{"formula": "BP", "sg": "No. 216", "case": "Ge substituting for P at the B core of a 30° Shockley partial, Burgers vector 1/6⟨112⟩, line along ⟨110⟩, glide plane (111), core structure: glide set, with its core atoms paired along the line, one defect per 12.8 Å of line", "xc": "HSE06 on r²SCAN geometries", "remark": "the same calculation in r2SCAN missed its lab check in Si; includes the potential of a charged line, which depends on the cell", "E_b to the dislocation (E_b > 0 attractive), E_F − E_VBM = 0.16 eV [eV]": 0.60, "E_b to the dislocation (E_b > 0 attractive), E_F − E_VBM = 1.69 eV [eV]": 0.16}
{"formula": "Si4O5N2 on Si(001)", "case": "Si atom (bonded to 1 O at 1.61 Å, 2 N at 1.74 to 1.76 Å and 1 Cl at 2.04 Å; bonded to the added Cl; 1.8 Å into the amorphous Si4O5N2 from the interface) at a Si dangling bond (backed by two N and one O) with added Cl (charge 0; 2.3 Å into the amorphous Si4O5N2 from the interface) in a stack", "xc": "r²SCAN ΔSCF on HSE06 geometries", "remark": "atoms' shifts narrowly missed their lab check; one small model of the interface; the frozen core made Si's shifts 12% too large in test molecules", "XPS binding-energy shift of Si 2p from the same atom's defect-free value [eV]": 0.74}
{"formula": "amorphous Ga-Zn oxide (Ga:Zn = 5:1)", "case": "O atom (neighbours Ga at 1.80 Å (which has 4 O), Ga at 1.83 Å (5 O), Zn at 2.07 Å (4 O)), defect-free, quenched sample 4, 1 eV broadening, energy scale calibrated to ZnO's measured peak", "xc": "r²SCAN with half a core hole", "remark": "such values missed their lab check; a learned potential made the glass", "O K-edge XANES peak energy (peak 5 of 5) [eV]": 546.7}
{"formula": "h-BN", "case": "(Mg_B–B_N) defect complex, at the measured lattice, charge +2, spin 1/2, about Cs symmetry, nucleus: B with 2 N at 1.42 to 1.48 Å, 2.9 Å from the atom with the most spin, mean of 2 alike", "xc": "PBEsol on HSE06 geometries", "isotropic component of the boron-11 hyperfine interaction [MHz]": 3.17, "b(¹¹B) (A∥ = a + 2b) [MHz]": 4.98, "¹¹B nuclear quadrupole coupling eQV_zz/h [MHz]": 2.73, "net spin within the atom's Voronoi cell [electrons]": 0.090}
{"formula": "antipolar orthorhombic (Pbca) ZrO2 with Ca on 3.12% of cation sites, compensating vacancies on 1.56% and uncompensated vacancies on 3.12% of O sites", "case": "stress-free, one quasi-random Zr31CaO61 cell", "xc": "r²SCAN+rVV10", "effective coordination number around Ca": 6.0, "average bond length l_av of Ca [Å]": 2.304, "effective coordination number around Zr": 6.5, "average bond length l_av of Zr [Å]": 2.143, "effective coordination number around O": 3.4, "average bond length l_av of O [Å]": 2.144}
{"formula": "amorphous In-Ga-Zn oxide (In:Ga:Zn = 3:2:1)", "case": "O atom (bonded to 1 In, 1 Ga and 1 Zn; 3.31 Å from the defect) at an O vacancy (charge 0; the missing O was bonded to 3 In; nearest metals In at 1.7 Å, In at 2.0 Å, In at 2.3 Å, Ga at 3.0 Å and Ga at 3.5 Å)", "xc": "r2SCAN meta-GGA", "remark": "not checked against measurements; a learned potential made the glass; with the core hole its sign may differ", "initial-state chemical shift of the O 1s binding energy from its mean in the defect-free film [eV]": -0.18, "initial-state O 1s core-level binding energy shift relative to the same atom in the defect-free structure [eV]": 0.02}
{"formula": "MoC", "sg": "No. 187", "case": "Au_Mo, rich limits set by the pure elements or spontaneous vacancies, ignoring other compounds", "xc": "PBEsol on r²SCAN geometries", "remark": "not checked against measurements", "heat of solution of bulk gold at the Mo-rich limit [eV]": 4.81, "heat of solution of bulk gold at the C-rich limit [eV]": 4.36}
{"formula": "amorphous-phase In2O3", "case": "O atom (bonded to 4 In; 2.88 Å from the defect) at an O vacancy (charge +2; the missing O was bonded to 3 In; nearest metals In at 2.1 Å, In at 2.2 Å, In at 2.4 Å, In at 2.8 Å and In at 3.3 Å)", "xc": "r2SCAN meta-GGA", "remark": "such values missed their lab check; a learned potential made the glass", "¹⁷O quadrupolar coupling constant C_Q [MHz]": 2.61, "asymmetry η_Q of the quadrupole coupling tensor": 0.71}
{"formula": "NiSi", "sg": "No. 62", "case": "substrate-free layer, 0.67 nm thick, parallel to the (010) plane, 4 atomic layers, with 3.5 Cl atoms/nm² adsorbed in an ordered layer on the top face", "xc": "RPBE on rescaled r²SCAN geometries", "remark": "not checked against measurements", "surface binding energy per adsorbed Cl atom with respect to ½ Cl2 (negative if favourable, not ZPE-corrected) [eV]": -1.92}
{"formula": "Cu(dmap)2 adsorbed on Al/Cu-terminated η2-CuAl(001) (axes b < c < a)", "case": "dmap: 1-dimethylamino-2-propoxide", "xc": "RPBE//rev-vdW-DF2", "remark": "the same calculation in rev-vdW-DF2 missed its lab check on binding energies", "harmonic ΔG_ads at 200 °C, 10 Pa [eV]": -1.13, "harmonic ΔG_ads at 300 °C, 10 Pa [eV]": -0.82, "harmonic ΔG_ads at 400 °C, 10 Pa [eV]": -0.50}
{"formula": "P21/c monoclinic phase of ZrO2 with Tb dopants at 18.8% of cation sites and charge-neutralizing O vacancies at 4.69% of sites", "case": "stress-free, one quasi-random Zr26Tb6O61 cell", "xc": "DFT (PBEsol)", "remark": "not checked against measurements", "direction-averaged optical permittivity": 5.04}
{"formula": "a-InZnO (In:Zn = 1:5)", "case": "Zn atom (bonded to 4 O; 3.70 Å from the defect) at an O vacancy (charge 0; the missing O was bonded to 2 In and 2 Zn; nearest metals In at 1.2 Å, Zn at 2.0 Å, In at 2.5 Å, Zn at 2.7 Å and Zn at 3.6 Å)", "xc": "LAK on r²SCAN geometries", "remark": "such values missed their lab check; a learned potential made the glass", "⁶⁷Zn quadrupole coupling constant (C_Q) [MHz]": -23.1}